DFT results

## Eu₂Ir₂GeC (space group Immm, orthorhombic)
r²SCAN results
CIE L*: 70
CIELAB red-green coordinate a*: 3
yellowness (b*): 10
C*: 10

## TiNbMoZn (space group P4mm)
r²SCAN results
CIE L*: 79
CIELAB red-green coordinate a*: 2
yellowness (b*): -2
C*: 3

## TaRh₆Zn₅ (space group Cmmm, orthorhombic)
r²SCAN results
CIE L*: 76
CIELAB red-green coordinate a*: 1
yellowness (b*): -2
C*: 2

## BaNiSn3 (space group I4mm)
r²SCAN results
CIE L*: 80
CIELAB red-green coordinate a*: 2
yellowness (b*): 1
C*: 2

## TaNb₁₂In₃ (space group Pmmm, orthorhombic)
r²SCAN results
CIE L*: 81
CIELAB red-green coordinate a*: 0.00
yellowness (b*): 3
C*: 3

## Pd₂Ag₄Au₃ (space group C2/m, monoclinic)
r²SCAN results
CIE L*: 81
CIELAB red-green coordinate a*: 2
yellowness (b*): 5
C*: 6

## HfNi₂B₄ (space group Immm, orthorhombic)
r²SCAN results
CIE L*: 76
CIELAB red-green coordinate a*: 2
yellowness (b*): 8
C*: 9

## Rh₃In₄ (space group R-3m, rhombohedral)
r²SCAN results
CIE L*: 78
CIELAB red-green coordinate a*: 2
yellowness (b*): 13
C*: 13

## YMgAu₂Al₂ (space group P-3m1, trigonal)
r²SCAN results
CIE L*: 72
CIELAB red-green coordinate a*: 10
yellowness (b*): -5
C*: 11

## Ce₃Ni₂B₂N₃ (space group I4/mmm, tetragonal)
r²SCAN results
CIE L*: 69
CIELAB red-green coordinate a*: -1
yellowness (b*): 2
C*: 3

## RbZnSbTe₃ (space group Cmcm, orthorhombic)
r2SCAN+rVV10 results
CIE L*: 73
CIELAB red-green coordinate a*: -4
yellowness (b*): 5
C*: 6

## Sr₃Rh₄Pb₁₃ (space group Pm-3n, cubic)
r²SCAN results
CIE L*: 81
CIELAB red-green coordinate a*: 1
yellowness (b*): 3
C*: 4